{"formula": "Pca2_1 HfO2 (111) slab in vacuum (3 cation layers)", "case": "c as the polar axis, 1×2 slab, 1 O²⁻ removed from the negative side and placed on the positive side in each 90 Å² cell", "xc": "LDA on r²SCAN+rVV10 geometries", "remark": "not checked against measurements", "surface energy per unit area (mean of both faces) [J m-2]": 1.6, "energy with respect to the bulk monoclinic (P21/c) phase [meV per cation]": 794.5, "energy of the uncleaved crystal above the bulk monoclinic phase (space group P21/c) [meV per cation]": 48.6, "energy change relative to the bare film per pair of surface charges added (negative = favorable) [eV]": 0.092, "difference in vacuum energy level, positively poled face minus negatively poled face [eV]": 0.19}
{"formula": "Pca2_1 Hf0.5Zr0.5O2 (100) slab in vacuum (6 cation layers)", "case": "alternating hafnium and zirconium planes, polar along c, strained +1.5% in both in-plane directions, both faces bare", "xc": "PBEsol on r²SCAN+rVV10 geometries", "remark": "not checked against measurements; it may have no barrier to the lower form; only metastable", "surface energy per unit area (mean of both faces, relative to the equally strained crystal) [J m-2]": 1.5, "E − E_bulk(monoclinic P21/c, unstrained) [meV per cation]": 496.5, "difference in vacuum energy level, positively poled face minus negatively poled face [eV]": -0.16}
{"formula": "free-standing (100) slab of tetragonal (P42/nmc) ZrO2 with 8 cation layers", "case": "surface cell repeated 1 by 2, nothing adsorbed, indexed using cell edges of 3.6, 3.6 and 5.2 Å", "xc": "LDA on r²SCAN+rVV10 geometries", "remark": "not checked against measurements; it may have no barrier to the lower form; only metastable", "surface energy per unit area (mean of both faces) [J m-2]": 1.7, "energy with respect to the bulk monoclinic (P21/c) phase [meV per cation]": 559.1, "absolute difference in E_vac between the top and bottom surfaces [eV]": 0.39}
{"formula": "freestanding anatase (I41/amd) TiO2 (112) slab with 8 cation layers", "case": "bare surfaces", "xc": "r²SCAN on r²SCAN+rVV10 geometries", "remark": "not checked against measurements", "surface energy per unit area (mean of both faces) [J m-2]": 1.0, "absolute difference in E_vac between the top and bottom surfaces [eV]": 0.02}